We ran r2SCAN on Ni₃MnFe₂O₈ (space group Cm, No. 8) and found that its energy of formation is -1.53 eV per atom.

When CaCdCl2F2 (space group P4mm) is calculated with r2SCAN, the energy of formation is -2.69 eV per atom.

When Y₆Co₂B (space group Immm, No. 71) is calculated with PBEsol, the energy of formation is -0.09 eV per atom.

We ran r2SCAN on ZrNi₃ (space group R3̄m, No. 166) (spin-paired calculation) and found that its energy of formation is -0.44 eV per atom.

We ran r2SCAN on PdRh₂TiTe₆ (space group P3̄1c, No. 163) and found that its energy of formation is -0.52 eV per atom.

When Mn₂VO₆ (space group P1̄, No. 2) is calculated with r2SCAN+U, the energy of formation is -2.04 eV per atom.

We ran PBE on AgSe₃S₆ (space group C2, No. 5) and found that its energy of formation is 0.03 eV per atom.

We ran r2SCAN on LiURuO₆ (space group P3̄1c, No. 163) and found that its energy of formation is -2.24 eV per atom.